According to r2SCAN-D4/SMD//B3LYP-D4, the aqueous reaction C2H10O3Si3 (SMILES C[Si]1(C)O[SiH2]O[SiH2]O1) + H3PO4 → Si(CH3)2(OP(O)(OH)2)(OSiH2OSiH2OH) (undissociated molecules at 1 mol/L in pure water, no explicit solvent) (remark: checked against only a few measurements) has a ΔG at 25 °C of 0.4 kJ mol⁻¹.